According to r²SCAN+rVV10, the etch step (*O)3Si(NH2) + HCl(g) → (*O)3SiCl + NH3(g) (HCl replacing NH2) on α-cristobalite SiO2(101) with 4.9 single silanols per nm² (1.63 nm² cell) has a theoretical gap of the thin slab with its surface states (before the step) of 6.04 eV and a theoretical gap of the thin slab with its surface states (after the step, with any gaseous product gone) of 6.65 eV.